DFT results

We ran PBEsol on tetragonal Ba-Ga compound BaGa4 (space group I4/mmm) and found that its 300 K nanowire resistivity for a square cross section 8 nm on a side is 37.2 μΩ-cm. We ran r2SCAN on tetragonal Mg-Zn-Ga compound Mg2ZnGa2 (space group P4/mbm) and found that its mean atomic volume is 18.4 Å^3/atom. We ran r2SCAN on LiZn2BO4 (space group Pnma) and found that its mean atomic volume is 9.7 Å^3/atom. When hexagonal niobium beryllium boride (Nb2Be3B) (space group P-6m2) is calculated with r2SCAN, the mean atomic volume is 10.7 Å^3/atom. We ran r2SCAN+rVV10 on triclinic Zn2PoO3F2 (space group P-1) and found that its D_calc is 6.63 g/cm3 and its cohesive energy is 3.80 eV per atom. When cubic iridium silicide (IrSi2) (space group Fm-3m) is calculated with r2SCAN, the D_calc is 9.02 g/cm3, the decomposition energy (negative if stable) is 59 meV atom⁻¹ and the Fermi-level density of states is 0.31 per eV per atom. We ran PBEsol on rhombohedral Li-Mg-Ga compound LiMg2Ga2 (space group R-3m) and found that its mean atomic volume is 18.3 Å^3/atom. We ran r2SCAN+rVV10 on trigonal silver zirconium bromide (Ag2ZrBr6) (space group P-31m) and found that its D_calc is 5.24 g/cm3 and its cohesive energy is 3.41 eV per atom. When triclinic thallium iodide (TlI2) (space group P-1) is calculated with r2SCAN+rVV10, the D_calc is 6.12 g/cm3, the decomposition energy (negative if stable) is 44 meV atom⁻¹ and the cohesive energy is 2.21 eV per atom. We ran r2SCAN on cubic Ti-Mo-Fe compound Ti2MoFe (space group Fm-3m) and found that its magnetic moment is 0.31 Bohr magnetons per atom. When trigonal Li-Pd-Al compound LiPd3Al6 (space group P-3m1) is calculated with r2SCAN, the width of the transparency window above the lowest plasmon is 0.00 eV, the spectral width of the hyperbolic region is 0.00 eV, the chroma C* is 56, the L* colour parameter is 89, the color coordinate a* is 0.00 and the CIE b* is 56. We ran r2SCAN on cubic yttrium magnesium cobalt germanide (Y4MgCo6Ge6) (space group Im-3m) and found that its D_calc is 6.86 g/cm3, its decomposition energy (negative if stable) is 68 meV atom⁻¹, its cohesive energy is 4.63 eV per atom and its Fermi-level density of states is 0.40 per eV per atom. When rhombohedral MgTeCl6 (space group R3) (gap: G0W0, wavelength: 230, thickness: 500) is calculated with r2SCAN with spin-orbit coupling, by independent particles and with the shift to G0W0's gap, at long wavelengths, the zero-frequency IPA refractive index n(0) including spin–orbit interaction is 1.99 and the independent-particle birefringence in the long-wavelength limit including SOC is 0.044. When cubic Li-Rh compound Li7Rh (space group Fm-3m) is calculated with linear response in PBEsol, the dimensionless e-ph coupling constant is 0.38. We ran r2SCAN on NiAs-type IrSb and found that its phonon contribution to the resistivity at T = 300 K along the best-conducting axis is 20.47 μΩ-cm. We ran phonons alone in PBEsol, at 300 K on Hf2SnN MAX phase (space group P63/mmc) and found that its electron mean free path at 300 K is 8.3 nm. When orthorhombic barium magnesium phosphide (Ba2MgP2) (space group Ibam) is calculated with r2SCAN, the formation energy per atom is -1.21 eV per atom. When Y2CdS4 thiospinel is calculated with HSE06, the computed min. direct gap is 2.11 eV. We ran r2SCAN, harmonic on L12 hafnium trialuminide and found that its lowest zone-center optical phonon frequency from r2SCAN (imaginary modes shown as negative) is 207 1/cm, its frequency of the top phonon branch at Γ at the r2SCAN level, ignoring LO-TO splitting is 327 1/cm, its lowest cell-doubling phonon frequency (r2SCAN, negative if imaginary) is 106 1/cm, its r2SCAN most negative phonon frequency (0 if no imaginary modes) is 0 1/cm, its max. phonon freq. (r2SCAN) is 345 1/cm and its r²SCAN mean phonon frequency is 228 1/cm. We ran HSE06 on triclinic Mg5ScAl7Si5N18 (space group P1) and found that its computed Eg is 4.67 eV. We ran PBEsol on hexagonal titanium nitride (TiN) (space group P63/mmc) and found that its D_calc is 5.47 g/cm3 and its Fermi-level density of states is 0.40 per eV per atom. In the lab, TiN (cubic, Fm-3m) shows a density of 5.39 g/cm³ (298 K, from lattice constants). When tetragonal tantalum niobium silicide (Ta2NbSi) (space group I-4) is calculated with r2SCAN, the mean atomic volume is 16.9 Å^3/atom. When tetragonal lanthanum beryllium silicide (LaBe2Si2) (space group I4/mmm) is calculated with linear response in PBEsol, the dimensionless e-ph coupling constant is 0.59. When monoclinic Cs2NaSc3Hf2S10 (space group Cm) is calculated with r2SCAN+rVV10, the computed Eg is 1.97 eV.